- monoclinic AuCrGeS4 (P2/m): DFT (r2SCAN) density 4.95 g/cm³, energy above competing phases 71 meV/atom, cohesive energy 3.76 eV/atom
- scheelite CaWO4: DFT (r2SCAN) strongest infrared line between 770 and 1250 cm⁻¹ 794 cm⁻¹, strength of the strongest infrared line between 770 and 1250 cm⁻¹ 1837 km/mol per formula unit, strength per volume of all the infrared lines between 770 and 1250 cm⁻¹ 35.38 km/mol per Å³
- tetragonal Tm4IrHg3 (P4/mmm): a learned potential, at 300 K with vibrations, on a structure that the potential relaxed and DFT didn't volume at 300 K with vibrations by a learned potential 22.61 Å³ per atom
- tetragonal NbMoGe4 (P4/mmm): DFT (r2SCAN) energy of formation -0.2 eV per atom
- rhombohedral HgZrO3 (R-3c), temperature: 300: Boltzmann equation in PET-MAD, on a structure that the potential relaxed and DFT didn't share of the lattice thermal conductivity that is tunnelling between modes at 300 K by the Boltzmann equation in a learned potential 7 %, share of the heat-carrying phonons' scattering that is by four-phonon collisions at 300 K by the Boltzmann equation in a learned potential 11 %, free path beyond which half of the heat is carried at 300 K by the Boltzmann equation in a learned potential 9.1 nm
- hexagonal Na2MgSn (P6_3/mmc): r²SCAN+rVV10 density-of-states mass of the electrons 0.40 mₑ, electron mass in the lightest direction 0.23 mₑ, electron mass in the heaviest direction 0.34 mₑ, electrons' distance to the next band at their edge 3.06 eV, density-of-states mass of the holes 2.39 mₑ, hole mass in the lightest direction 0.35 mₑ
- tetragonal BaGa3Al2 (I4/mmm): DFT (r2SCAN) share of sunlight that a flat surface absorbs 38 %, plasmonic quality −ε1/ε2 at 300 nm 0.78, reflectance at 300 nm 61 %, transmittance of daylight through a film 10 nm thick 18 %, contrast of the reflectance between polarisations at 300 nm 5 points
- tetragonal Cs3Te2Cl2 (I4/mmm): r²SCAN+rVV10 computed band gap 0.0 eV
- BiCuO2 (C2/m): DFT (PBEsol) energy of formation -0.9 eV per atom
- orthorhombic Dy2ZrS4 (Cmmm): DFT (PBEsol) energy of formation -2.0 eV per atom
- cubic CuAl (P2_13): DFT (r2SCAN) density 5.64 g/cm³, cohesive energy 3.91 eV/atom, states at Fermi level 0.244 per eV per atom [lab value: CuAl (body-centered orthorhombic): density 5.13 g/cm³]
- hexagonal Zr6OsSb2 (P-62m): DFT (PBEsol) volume 21 Å³ per atom
- cubic Ti3AlO (Pm-3m): DFT (r2SCAN) volume 14 Å³ per atom
- Ac3Rh2Au2 (Cmmm): anisotropic Eliashberg theory in r²SCAN superconducting temperature by anisotropic Eliashberg theory in r2SCAN 1.6 K
- Zr7Ga (C2/c): DFT (r2SCAN) spin polarisation of the current, negative for the minority spin 0.0 %, lowest plasma frequency of any direction 1.75 eV, highest plasma frequency of any direction 2.26 eV, resistivity times mean free path 24.1 10⁻¹⁶ Ω m², resistivity times mean free path, along the best axis 19.9 10⁻¹⁶ Ω m², resistivity times mean free path, along the worst axis 32.9 10⁻¹⁶ Ω m²
- monoclinic CsBiO2 (C2/c): r²SCAN+rVV10 density 6.63 g/cm³, energy above competing phases -12 meV/atom, cohesive energy 3.76 eV/atom